HSE06 predicts that Zn2Si2BiAs3 (C2) has a formation enthalpy of -0.12 eV/atom.